DFT results

compound; system; method; remark; C 1s binding energy (referenced to the vacuum level of the adsorbate-free surface, calibrated to one measured line) [eV]
hydroxylated α-cristobalite SiO2(101) (single silanols, 4.9 OH/nm²); "C atom (in C4H15HfN2O3Si; bonded to 3 H and N; C-N 1.47 Å; one of 3 alike) of the adsorbed product of the step Hf-O-H* + SiH(NMe2)3 → Hf-O-SiH(NMe2)2* + HNMe2 (earlier: HfCl4 binds at O-H and loses Cl as HCl, then H2O replaces the grafted group's Cl with OH, releasing HCl (three times)), adsorbed at an areal density of 0.61/nm²"; HSE06 ΔSCF on r2SCAN+rVV10 geometries; "its lab check passed, but had no case like this; the product may have lower forms"; 291.79